Simulation summary

r²SCAN predicts that a Ga atom (bonded to 4 O; 2.58 Å from the defect) at an O vacancy holding two H (charge +2; as one H on metal and a hydroxyl; the missing O was bonded to 1 Ga and 3 Zn; nearest metals Zn at 1.8 Å, Zn at 1.9 Å, Zn at 2.7 Å, Ga at 3.1 Å and In at 3.4 Å) in glassy InGaZnO4 (remark: such values missed their lab check; a learned potential made the glass) has a gallium-71 quadrupolar coupling C_Q of 22.5 MHz and an asymmetry parameter η of the electric field gradient tensor of 0.43.

LAK on r2SCAN geometries gives a Ga atom (bonded to 4 O and 2 H; to 5 O without the defect; 1.65 Å from the defect) at an O vacancy holding two H (charge 0; as two H on metals; the missing O was bonded to 3 Ga; nearest metals Ga at 1.7 Å, Ga at 1.9 Å, Ga at 2.1 Å, Ga at 2.9 Å and Ga at 3.2 Å) in glassy Ga2O3 (remark: such values missed their lab check; a learned potential made the glass) a gallium-71 quadrupolar coupling C_Q of 17.2 MHz.

LAK on r2SCAN geometries predicts that a Ga atom (bonded to 4 O; 3.59 Å from the defect) at interstitial H (charge +1; as a hydroxyl; nearest metals Ga at 2.3 Å, Zn at 2.4 Å, Ga at 3.3 Å, Zn at 3.3 Å and Zn at 3.4 Å) in In-Ga-Zn oxide (amorphous, 1:3:2 metal atomic ratio) (remark: such values missed their lab check; a learned potential made the glass) has a gallium-71 quadrupolar coupling C_Q of -12.8 MHz.